With HSE06-D3(BJ)//r2SCAN+rVV10, we obtain for the reaction Hf(NMe2)3* + Cl* + HNMe2(g) → Hf(NMe2)4* + HCl(g) at a top Hf atom (originally bonded to 4 O and 3 Cl) on chlorinated monoclinic HfO2(-111), with 9.2 Cl per nm² (1.31 nm² cell) (remark: not checked against measurements; a state may be metastable; includes the strain of a crowded layer; may include a rearrangement of the surface) a reaction energy of the ligand's uptake of 1.73 eV.

Calculations on the reaction AlCl2* + F* + SiCl4(g) → AlCl3* + SiFCl3(g) at a top Al atom (originally bonded to 3 O and 3 F) on fluorinated α-Al<sub>2</sub>O<sub>3</sub>(0001) with 15.3×10¹⁴ F/cm² (1.37 nm² cell) with RPBE//r2SCAN+rVV10 (remark: not checked against measurements; a state may be metastable) yield a reaction energy of the ligand's uptake of 1.13 eV.